We ran DFT-HSE06 on orthorhombic AgCuFr2O4 in Amm2, orthorhombic (remark: doubtful: it includes the strain energy of another functional's geometry) and found that its FrCuO2–FrAgO2 mixing energy (Cmcm endmembers as reference) is 7.692 meV atom⁻¹.